LDA run on SrMg₅ [#216] finished: density of states within about 0.2 eV of the Fermi level = 0.550 states/eV per atom